First-principles data

1. Ga<sub>3</sub>InCu<sub>4</sub>O<sub>8</sub> (No. 12), biaxially strained by +0.8% in the (001) plane: LDA mean atomic volume 11.3 Å^3/atom